DFT results

bare Mo(110) surface, surface Mo atom (bonded to 10 Mo, and to N of the adsorbate; 0.1 Å above the adsorbate-free surface's top heavy atom) beside intact adsorbed aniline, coverage 0.89 per nm² by r2SCAN ΔSCF on r2SCAN+rVV10 geometries (remark: its lab check passed, but had no case like this) -> core-level Mo 3d5/2 binding energy (from the Fermi level, calibrated to one measured line) 227.87 eV, core-level Mo 3d5/2 binding-energy shift (relative to the substrate's own line) -0.03 eV, initial-state part of the Mo 3d5/2 shift (relative to the substrate's own line) 0.11 eV, final-state (screening) part of the Mo 3d5/2 shift (relative to the substrate's own line) -0.14 eV